Crystal & Functional & Remark & BDE at 0 K [eV] \\
\hline
cleavage of the Fe(CO)$_{4}$–N$_{2}$ bond in gas-phase Fe(CO)$_{4}$(N$_{2}$) & PBE0-D3(BJ)//ωB97X-D3(BJ) & not checked against measurements; the double hybrid and the other functionals disagree; a ground state's spin is unsure & 0.47 \\
gas-phase bond fission of LaCl$_{2}$(NiPr$_{2}$) yielding LaCl(NiPr$_{2}$) + Cl & B2GP-PLYP-D3(BJ)//ωB97X-D3(BJ) & not checked against measurements & 5.37 \\